Calculated properties

According to r2SCAN, Co_Si at the CSL interface between B20-type CoSi(001) and Ti(0001) (1.15 nm² per antisite atom, 6:15 coincidence of surface unit cells, 0° in-plane rotation, strain in Ti of 3.4% and -0.5%) (remark: not checked against measurements; an idealized interface, with no sites tried inside the Ti; the partner has distorted; r2SCAN probably overstates its magnetism; a lower structure may exist; the host has moments that may be an artifact; the interface was relaxed in a higher electronic state; the conductor would break within itself first) has a free-surface segregation energy from a substitutional site in bulk CoSi (negative if bound) (antisite atom on the Ti fracture surface) of 0.42 eV.